Simulation summary

trigonal CdMg7S6Se2 in P3m1, (0001) biaxial strain, ε = +2% by r2SCAN => average electron effective mass 0.30 m0
ZnIn3AsTe4 in P1 by r2SCAN => average electron effective mass 0.10 m0